With r2SCAN+rVV10, we obtain for Bi substituting for Te (site 3 of 6) in Cd4Zn3SeTe6 (R3m) (1 in 18) (remark: doubtful: it includes the strain energy of another functional's geometry) a substitution energy of 2.1 eV.
Calculations on BaInPd (P2<sub>1</sub>3) with DFT-PBEsol (remark: without LO-TO splitting) yield a top optical phonon of 190 cm⁻¹.
Calculations on the (110) surface of Sc5RhIn4 (P4/mmm) (8.9 Å film) with DFT (LDA) (remark: doubtful) yield a net moment of 0.0 μB per atom.
Calculations on a neutral Ag vacancy defect (VAg) (next to 6 Ag and 8 Ca) in Ag<sub>3</sub>Ca<sub>4</sub>Ge (R-3m) (32-atom supercell, referenced to the pure elements) with MACE-MPA-0 (machine-learned potential) yield a defect formation energy of 0.8 eV.
With DFT-HSE06, we obtain for an As substitutional on S (AsS) (4-fold site) in Bi<sub>2</sub>Br<sub>2</sub>MgMnS<sub>4</sub> (C2/m) (substituted fraction x = 1/12) (remark: not the ground state) a computed widest gap near the Fermi level of 1.017 eV, a computed gap between filled and empty levels of 0.674 eV, a net spin moment of the cell of 14 μB and a largest spin moment on one atom of 4.510 μB.
Calculations on a sheet of TiSn2S6 (P-31m) (2 layers) with HSE06+D3 yield a mean distance to the nearest neighbour of 2.457 Å, a height between the outermost atoms of 8.865 Å and a mean spacing of the layers of 6.009 Å.
Calculations on a Ti substitutional on Hf (TiHf) (15-fold site) in Hf<sub>2</sub>Ni<sub>12</sub>P<sub>7</sub> (P-6) (substituted fraction x = 1/4) with DFT-HSE06 yield a substitution energy of 0.5 eV.
Calculations on FeRu3Ga4 (P4/mmm) with r2SCAN+rVV10 yield a density of states within about 0.4 eV of the Fermi level of 0.631 states/eV per atom, a spin polarisation near the Fermi level of -21.40 % and a largest spin moment on one atom of 2.487 μB.